Computed values

compound; space group; case; method; remark; result
isolated neutral Be–Se atom pair; -; projectile: Se, target: Be at rest, energy: lab frame, scattering: classical, potential: repulsive part, state: lowest found; scalar-relativistic r²SCAN; not checked against measurements; "nuclear stopping cross section at 976 eV 366 eV Å²; nuclear stopping cross section at 2929 eV 568 eV Å²; nuclear stopping cross section at 9763 eV 820 eV Å²; nuclear stopping cross section at 29288 eV 939 eV Å²"
W adatom on freestanding pristine 1H-MoS2 monolayer, biaxially stretched by 2%; -; at the highest point of the minimum-energy path through the sheet; r²SCAN+rVV10; -; E_def(sheet) 6.87 eV
gas-phase reaction GaMe2(iBu) → GaMe2 + iBu; -; -; r²SCAN-D4//PBE0-D3(BJ); not checked against measurements; bond dissociation enthalpy at 298 K 276.2 kJ mol⁻¹
zinc selenide ZnSe; -; C substitutional on Zn (CZn); DFT (r2SCAN); this charge state isn't settled; "μ_C in the PAW sphere at defect charge state q = +1 0.38 Bohr magnetons; μ_C in the PAW sphere at defect charge state q = -1 0.34 Bohr magnetons; μ_C in the PAW sphere at defect charge state q = -3 0.38 Bohr magnetons"
gas-phase reaction HfBr4 → HfBr3 + Br; -; -; PBE0-D3(BJ); not checked against measurements; "bond dissociation enthalpy at 298 K 430.9 kJ mol⁻¹; entropy of reaction at 298 K and 1 bar 148 J/(mol K)"
the gas-phase dissociation SiEt(NMe2)2⁻ → SiEt(NMe2) + NMe2⁻; -; -; ωB97M-V//ωB97X-D3(BJ); not checked against measurements; ΔE_diss(0 K) 2.73 eV
wurtzite AlN; P63mc; interstitial N, charge +2, spin 1/2, about C1 symmetry, nucleus: N with 1 N at 1.19 Å and 2 Al at 1.95 to 1.99 Å, part of the defect, 1.19 Å from the atom with the most spin; hybrid DFT (HSE06); -; "¹⁴N isotropic hyperfine coupling constant 0.87 MHz; nitrogen-14 anisotropic hyperfine parameter (A∥ − a)/2 17.4 MHz; CQ(¹⁴N) 5.23 MHz; nuclear quadrupole coupling asymmetry η 0.23; Voronoi atomic spin population ρ 0.264 electrons; s contribution to the site's PAW-sphere spin magnetisation 0.003 electrons"
α-cristobalite SiO2 (101) with silanol number αOH = 4.9 nm⁻² (single silanols); -; "O atom (in a molecule with no bond to the surface; bonded to C and Si; accepting an H bond from O; one of 4 alike) of intact adsorbed Si(OEt)4, adsorbate coverage of 0.61 per nm²"; r²SCAN on r²SCAN+rVV10 geometries; -; "Bader atomic charge q(O) in the electronic ground state -1.38 e; Bader atomic charge q(O) in the core-hole final state, hole charge counted -0.77 e; adsorbate Bader electron gain in the core-hole state (overstates charge transfer) 0.05; initial-state O 1s CLS range over like atoms (max − min) 0.20 eV"